Simulation summary

* TiIrBi in F-43m: PET-OMAD-S (machine-learned potential) (remark: without LO-TO splitting) highest-frequency Γ mode without LO–TO splitting 195 cm⁻¹
* SnPbSi in No. 156: SevenNet-l3i5 (machine-learned potential) (remark: doubtful: it relaxed to a cell whose proportions differ from the given one's by over 8%; without LO-TO splitting) highest-frequency Γ mode without LO–TO splitting 418 cm⁻¹
* CaLaCu2As2 in P-3m1: DFT-PBEsol (remark: without LO-TO splitting) highest-frequency Γ mode without LO–TO splitting 239 cm⁻¹
* SrCoRuGe2 in No. 119: MACE-MPA-0 (machine-learned potential) (remark: without LO-TO splitting) highest-frequency Γ mode without LO–TO splitting 257 cm⁻¹
* Si2CGe in P63mc: PET-MAD-S 1.6 (machine-learned potential) (remark: without LO-TO splitting) highest-frequency Γ mode without LO–TO splitting 770 cm⁻¹
* AgAl4 in No. 166, [11-20] axis strained by +2%, remaining dimensions unchanged: DFT-PBEsol (remark: without LO-TO splitting) highest-frequency Γ mode without LO–TO splitting 325 cm⁻¹
* Mg3Ir2Cu in No. 65: DFT (r2SCAN) (remark: without LO-TO splitting) highest-frequency Γ mode without LO–TO splitting 362 cm⁻¹
* MgCd5Te6 in No. 21: SevenNet-l3i5 (machine-learned potential) (remark: without LO-TO splitting) highest-frequency Γ mode without LO–TO splitting 228 cm⁻¹
* Si2Se3S in Fmm2: DFT (r2SCAN) (remark: doubtful: it relaxed to a cell whose proportions differ from the given one's by over 8%; without LO-TO splitting) highest-frequency Γ mode without LO–TO splitting 340 cm⁻¹
* In2Al2As3Bi in R3m: PET-MAD-S 1.6 (machine-learned potential) (remark: without LO-TO splitting) highest-frequency Γ mode without LO–TO splitting 367 cm⁻¹
* Zr2Zn2Sn in Cmmm: HSE03 (remark: without LO-TO splitting) highest-frequency Γ mode without LO–TO splitting 252 cm⁻¹
* VTiSiGe3 in No. 5: PET-OMAD-S (machine-learned potential) (remark: without LO-TO splitting) highest-frequency Γ mode without LO–TO splitting 348 cm⁻¹